First-principles data

| crystal | system | functional | remark | lower limit of log10 of the uptake rate on W(110) over that on Si3N4 (150 °C) | lower limit of log10 of the uptake rate on W(110) over that on Si3N4 (250 °C) | lower limit of log10 of the uptake rate on W(110) over that on Si3N4 (350 °C) | upper limit of log10 of the uptake rate on W(110) over that on Si3N4 (150 °C) | upper limit of log10 of the uptake rate on W(110) over that on Si3N4 (250 °C) | upper limit of log10 of the uptake rate on W(110) over that on Si3N4 (350 °C) |
|---|---|---|---|---|---|---|---|---|---|
| bare W(110) vs. amorphous Si₃N₄, NH₂ and NH densities 4.3 and 4.3 nm⁻² | initial uptake of Mo(CO)6 after the inhibitor CF3COOH (100 Pa; a full layer wherever it stays), precursor pressure of 10 Pa | transition-state theory on r2SCAN+rVV10 (no better than guessing on published processes) | this method missed its lab check on sticking probabilities; first steps on ideal surfaces, not a film's selectivity; one patch of a glass that a learned potential made; the limits are for a further step that takes 1 s or no time; the slab has a lower form; this approach missed its lab check on selectivity; uptake on Si3N4 may be too high; uptake on W(110) is rough | 5.4 | 1.6 | 1.7 | 14.6 | 12.6 | 11.0 |